First-principles data

Q: What does DFT (PBEsol) give for oxygen vacancy in TiN(001)/m-HfO2(010)/TiN(001) stack with 7.5 extra O atoms per nm² (2.1 Å from the electrode's outer plane at interface 2, at a site bonded to 2 Hf + 1 Ti, 9.4×10¹³ per cm²) (remark: one site in one model)?
A: The Bader electrons gained by the electrode from the defect is 0.94.